Computed values

When a (010)-oriented surface of zinc metatitanate (space group Pna21, no. 33) (5.1 Å film) is calculated with rigid-ion Morse (force field) (remark: doubtful), the surface energy σ is 1.7 J m⁻².

We ran SevenNet-0 (machine-learned potential) on a (11-20)-oriented surface of Li5Al4 (space group P-3m1, no. 164) (8.9 Å film) and found that its surface energy σ is 0.7 J m⁻².

We ran PET-OMAD-S (machine-learned potential) on a (11-20)-oriented surface of SnGe2SeTe2 (space group P3m1, no. 156) (8.3 Å film) and found that its surface energy σ is 0.3 J m⁻².

We ran MACE-MPA-0 (machine-learned potential) on the (0001) surface of hexagonal Na3Sb (space group P63/mmc) (18.9 Å film) and found that its surface energy σ is 0.2 J m⁻².

We ran PBEsol on the (001) surface of Na3PS4 (space group I-43m) (13.8 Å film) and found that its surface energy σ is 0.3 J m⁻².

We ran SevenNet-l3i5+D3(BJ) (machine-learned potential) on a (10-10)-oriented surface of wurtzite indium antimonide (11.8 Å film) and found that its surface energy σ is 0.4 J m⁻².

We ran r²SCAN+rVV10 on a (100)-oriented surface of AgPt3Au2 (space group C2, no. 5) (9.3 Å film) (remark: doubtful: it includes the strain energy of another functional's geometry) and found that its surface energy σ is 1.6 J m⁻².

When the (001) surface of Hg2P3Cl (space group C2/c) (3.7 Å film) is calculated with PBE (remark: doubtful: it includes the strain energy of another functional's geometry), the surface energy σ is 0.3 J m⁻².

When a (001)-oriented surface of Zr2N (space group P42/mnm, no. 136) (8.2 Å film) is calculated with PW91 (remark: doubtful: it includes the strain energy of another functional's geometry), the surface energy σ is 2.2 J m⁻².

We ran PET-OMat-S (machine-learned potential) on a (111)-oriented surface of PtAg3 (space group Pm-3m, no. 221) (9.3 Å film) and found that its surface energy σ is 0.9 J m⁻².

When a (110)-oriented surface of Ta2VC3 (space group I4/mmm, no. 139) (6.6 Å film) is calculated with PBE, the surface energy σ is 1.5 J m⁻².

We ran PBEsol on a (010)-oriented surface of MnP-type platinum monogermanide (7.4 Å film) and found that its surface energy σ is 1.4 J m⁻².

We ran PET-MAD-S 1.6 (machine-learned potential) on a (11-20)-oriented surface of MoSiC2 (space group P63mc, no. 186) (6.2 Å film) and found that its surface energy σ is 2.0 J m⁻².

When the (001) surface of stishovite (SiO2) (space group P42/mnm) (5.4 Å film) is calculated with PW91 (remark: doubtful: it includes the strain energy of another functional's geometry), the surface energy σ is 0.7 J m⁻². As measured, SiO2 (amorphous) has a mean surface energy of 0.26 J/m² (296 K, total surface energy, anhydrous, heat of solution).

When the (11-20) surface of Ga2PAs (space group P3m1) (7.8 Å film) is calculated with MACE-MPA-0 (machine-learned potential), the surface energy σ is 0.6 J m⁻².

When a (0001)-oriented surface of rhombohedral bismuth (space group R-3m, no. 166) (3.8 Å film) is calculated with PBEsol (remark: doubtful: it includes the strain energy of another functional's geometry), the surface energy σ is 0.2 J m⁻². When Bi (phase not stated) is measured, the mean surface energy is 0.5 J/m² (513 K).

When a (100)-oriented surface of IrCoNiSi6 (space group I4mm, no. 107) (3.9 Å film) is calculated with revPBE (remark: doubtful: it includes the strain energy of another functional's geometry), the surface energy σ is 1.3 J m⁻².

We ran vdW-DF-C09 on a (100)-oriented surface of silver copper sulfide (space group Cmcm, no. 63) (5.9 Å film) (remark: doubtful: it includes the strain energy of another functional's geometry) and found that its surface energy σ is 0.6 J m⁻².

When a (100)-oriented surface of GaPSe4 (space group I-4, no. 82) (12.0 Å film) is calculated with PBEsol (remark: doubtful: it includes the strain energy of another functional's geometry), the surface energy σ is 0.3 J m⁻².

When a (010)-oriented surface of Ni2GeSi (space group Pmc21, no. 26) (11.5 Å film) is calculated with r²SCAN, the surface energy σ is 2.2 J m⁻².

We ran PBEsol on the (110) surface of TiNbRu2 (space group P4/mmm) (6.6 Å film) (remark: doubtful: it includes the strain energy of another functional's geometry) and found that its surface energy σ is 2.7 J m⁻².

When a (001)-oriented surface of Pt2GeSi (space group P21/c, no. 14) (3.7 Å film) is calculated with PBEsol, the surface energy σ is 1.1 J m⁻².

When a (11-20)-oriented surface of TaNbC (space group P3m1, no. 156) (4.7 Å film) is calculated with optB88-vdW (remark: doubtful: it includes the strain energy of another functional's geometry), the surface energy σ is 3.3 J m⁻².

When the (110) surface of Heusler MnRh2Ge (space group Fm-3m) (4.3 Å film) is calculated with r²SCAN (remark: doubtful: it includes the strain energy of another functional's geometry), the surface energy σ is 1.6 J m⁻².

When a (001)-oriented surface of C49 titanium disilicide (space group Cmcm, no. 63) (7.1 Å film) is calculated with revPBE (remark: doubtful: it includes the strain energy of another functional's geometry), the surface energy σ is 1.5 J m⁻².

We ran PBEsol on a (100)-oriented surface of rutile tin dioxide (4.8 Å film) and found that its surface energy σ is 1.3 J m⁻².

When the (001) surface of NiAl2 (space group Immm) (8.0 Å film) is calculated with PBE, the surface energy σ is 1.6 J m⁻².

We ran PBE+D3(BJ) on a (11-20)-oriented surface of MgZn3O4 (space group P3m1, no. 156) (8.1 Å film) (remark: doubtful: it includes the strain energy of another functional's geometry) and found that its surface energy σ is 1.6 J m⁻².

When a (101)-oriented surface of PtCuAl4 (space group P4/mmm, no. 123) (10.1 Å film) is calculated with PBEsol, the surface energy σ is 1.4 J m⁻².

When a (100)-oriented surface of Mg2SnSiN4 (space group I-4, no. 82) (4.7 Å film) is calculated with LDA (remark: doubtful: it includes the strain energy of another functional's geometry), the surface energy σ is 1.9 J m⁻².

We ran RPBE on a (001)-oriented surface of SrAg2Hg (space group Cmcm, no. 63) (11.3 Å film) (remark: doubtful: it includes the strain energy of another functional's geometry) and found that its surface energy σ is 0.7 J m⁻².

When the (010) surface of SnGeSTe (space group Cm) (4.2 Å film) is calculated with PBE, the surface energy σ is 0.2 J m⁻².